Simulation summary

Formula & Space group & Case & Theory & Result \\
\hline
NbSnS2Se2 & P-6m2 & external pressure of 2 GPa & LDA+SOC & electronic DOS in a window of about ±0.2 eV centered on the Fermi energy 0.549 states/eV per atom \\
Fe2CuAl3 & P4/mmm & - & WC & electronic DOS in a window of about ±0.2 eV centered on the Fermi energy 0.818 states/eV per atom; DOS spin polarization near E_F -13.33 %; largest on-site spin moment 0.090 μB \\
ZrTiTe4 & C2/m & ε_[100] = +1.2%, uniaxial & HSE06+D3(BJ) & electronic DOS in a window of about ±0.2 eV centered on the Fermi energy 0.224 states/eV per atom \\
HfTi3P4 & Pm-3m & using the HfZr3P4 cell parameters & r2SCAN-L & electronic DOS in a window of about ±0.2 eV centered on the Fermi energy 0.795 states/eV per atom \\
SnCSi & Imm2 & +2.4% equibiaxial strain in (001) & r2SCAN meta-GGA & electronic DOS in a window of about ±0.2 eV centered on the Fermi energy 0.143 states/eV per atom; strain energy 10.76 meV per atom; avg. in-plane stress (+ = tension) 4.097 GPa \\
W4MoC4 & I4/m & - & DFT (PBEsol) & electronic DOS in a window of about ±0.2 eV centered on the Fermi energy 0.527 states/eV per atom; Hill shear modulus 173.8 GPa; VRH-averaged elastic modulus E 440.0 GPa; elastic tensor component C11 660.4 GPa; elastic tensor component C12 245.5 GPa; elastic tensor component C13 88.00 GPa \\
MoRu3 & Pmm2 & - & OFR2 & electronic DOS in a window of about ±0.2 eV centered on the Fermi energy 0.907 states/eV per atom; Fermi-surface average of v_F 4.557 10⁵ m/s \\
Ti2V2Au & I4/mmm & - & r2SCAN meta-GGA & electronic DOS in a window of about ±0.2 eV centered on the Fermi energy 0.978 states/eV per atom; unscreened plasma energy averaged over polarisation directions 3.897 eV; in-plane Drude plasma frequency 4.263 eV; ω_p ∥ c 3.034 eV; ρ × λ (directional average) 10.24 10⁻¹⁶ Ω m²; resistivity–mean free path product in the basal plane 8.649 10⁻¹⁶ Ω m² \\
Si2CGe & R3m & - & r2SCAN meta-GGA & electronic DOS in a window of about ±0.2 eV centered on the Fermi energy 0.142 states/eV per atom \\
Mo2SeTe3 & Pm & ε_[100] = +3%, uniaxial & rVV10 & electronic DOS in a window of about ±0.2 eV centered on the Fermi energy 0.422 states/eV per atom; strain energy 6.974 meV per atom; uniaxial stress (tension positive) 2.817 GPa \\
D022 VAl3 & - & strained +6.75% in shear between [100] and [001] & HSE06 hybrid DFT & electronic DOS in a window of about ±0.2 eV centered on the Fermi energy 0.142 states/eV per atom; strain energy 23.36 meV per atom; σ_shear 7.748 GPa \\
AgFeSe2 & I-42d & using the AgFeS2 cell parameters & DFT-LDA & electronic DOS in a window of about ±0.2 eV centered on the Fermi energy 0.295 states/eV per atom; largest on-site spin moment 2.958 μB \\